DFT results

Q: What does BEEF-vdW give for SrAgZn2Si2 [P-3m1]?
A: The ΔH_f is -0.09 eV/atom.